Relaxed structures from a DFT study of NH2 adsorbed on Si-terminated tetragonal MoSi2(112) precovered with 16.9 Si per nm²

They can include metastable forms and reference structures, such as a clean host or a free molecule. Learned potentials proposed many of the starting structures, and made any amorphous part.

A slab (H2Mo24NSi81), relaxed in rev-vdW-DF2 with the first 48 atoms held:
108
Lattice="12.8556 0 0 -3.222 9.6417 0 0 0 27.5" pbc="T T F"
Si 3.178 3.18 6
Si 9.606 3.18 6
Si -0.039 6.394 6
Si 6.389 6.394 6
Si 3.172 9.608 6
Si 9.6 9.608 6
Si 5.609 2.397 6.673
Si 12.036 2.397 6.673
Si 2.392 5.611 6.673
Si 8.82 5.611 6.673
Si -0.825 8.825 6.673
Si 5.603 8.825 6.673
Mo 1.581 1.583 7.321
Mo 8.009 1.583 7.321
Mo 4.793 4.797 7.321
Mo 11.22 4.797 7.321
Mo 1.576 8.011 7.321
Mo 8.004 8.011 7.321
Si 3.982 0.769 7.968
Si 10.41 0.769 7.968
Si 0.765 3.983 7.968
Si 7.193 3.983 7.968
Si 3.977 7.197 7.968
Si 10.404 7.197 7.968
Si 3.196 3.199 8.641
Si 9.624 3.199 8.641
Si -0.02 6.413 8.641
Si 6.407 6.413 8.641
Si 3.191 9.627 8.641
Si 9.619 9.627 8.641
Mo 5.597 2.385 9.289
Mo 12.024 2.385 9.289
Mo 2.38 5.599 9.289
Mo 8.808 5.599 9.289
Mo -0.836 8.813 9.289
Mo 5.591 8.813 9.289
Si 1.57 1.571 9.937
Si 7.997 1.571 9.937
Si 4.781 4.785 9.937
Si 11.209 4.785 9.937
Si 1.564 7.999 9.937
Si 7.992 7.999 9.937
Si 4 0.787 10.609
Si 10.428 0.787 10.609
Si 0.784 4.001 10.609
Si 7.212 4.001 10.609
Si 3.995 7.215 10.609
Si 10.423 7.215 10.609
Mo 3.177 3.202 11.307
Mo 9.605 3.186 11.284
Mo -0.021 6.384 11.279
Mo 6.418 6.422 11.324
Mo 3.173 9.627 11.253
Mo 9.633 9.633 11.315
Si 5.578 2.422 11.891
Si 12.018 2.4 11.909
Si 2.364 5.587 11.926
Si -0.829 8.798 11.913
Si 5.604 8.809 11.93
Si 8.828 5.587 12.011
Si 1.605 8.001 12.342
Si 1.637 1.589 12.528
Si 8.018 8.085 12.521
Si 8.016 1.595 12.589
Si 4.785 4.848 12.623
Si 11.136 4.772 12.745
Mo 4.069 0.709 13.233
Mo 10.402 0.819 13.222
Mo 7.108 3.975 13.231
Mo 3.925 7.276 13.187
Mo 0.784 3.938 13.306
Mo -2.323 7.267 13.271
Si 6.456 0.009 13.734
Si 0.023 6.348 13.836
Si 9.425 3.138 13.887
Si 3.181 3.235 13.867
Si 6.722 6.404 13.872
Si 9.604 9.611 13.904
Si 11.608 2.938 14.571
Si 2.882 5.455 14.62
Si -0.795 9.029 14.607
Si 5.944 2.159 14.657
Si 1.603 8.063 14.696
Si 5.363 9.256 14.656
Si 8.695 7.384 15.018
Si 1.09 1.948 15.132
Si 5.97 4.607 15.503
Si 3.449 1.669 15.64
Si 5.043 6.821 15.56
Si 7.76 9.614 15.598
Si -1.696 6.311 15.679
Si 8.149 3.737 15.889
Si 0.391 4.877 15.896
Si -1.048 8.305 16.823
Si 6.854 1.982 16.876
Si 11.626 3.422 16.932
Si 2.35 7.83 16.889
Si 4.274 9.356 16.926
Si -0.39 1.201 16.964
Si 4.73 3.185 17.038
Si 2.503 5.422 16.973
Si 6.376 8.188 16.997
Si 9.746 5.01 17.078
Si 8.678 7.194 17.421
N 0.696 8.398 17.759
H 0.786 9.404 17.987
Si -2.759 8.993 18.292
H 0.593 7.918 18.667
